When AlGaNP (space group P1) is calculated with PET-MAD-S 1.6+D3(BJ) (machine-learned potential), the bulk modulus is 119 GPa. We ran PBEsol on Cd₃Mg₂S₄Te (space group R3m) (remark: without LO-TO splitting) and found that its top optical phonon is 372 cm⁻¹.